Within DD-PBE0 on HSE06 geometries, a vacancy of Al next to interstitial H in theta-Al2O3 (C2/m) (charge +1, spin 3/2, on the Al site with 4 O at a mean 1.77 Å, about Cs symmetry) is found to have a summed spin population Σρ(Al) of -0.07 electrons, a summed spin population Σρ(H) of 0.00 electrons and a summed spin population Σρ(O) of 3.07 electrons. Within r²SCAN on HSE06 geometries, Si on Al's site next to Zr on Al's site in wurtzite AlN (P63mc) (charge +1, spin 1/2, about C1 symmetry) is found to have a summed spin population Σρ(Al) of 0.15 electrons, a summed spin population Σρ(N) of 0.24 electrons, a summed spin population Σρ(Si) of 0.01 electrons and a summed spin population Σρ(Zr) of 0.60 electrons.